Simulation summary

* Sr3YCr2O8 (strontium yttrium chromium oxide) (P1): r2SCAN+U (remark: without LO-TO splitting) highest phonon wavenumber at q = 0 (without LO–TO splitting) 734 1/cm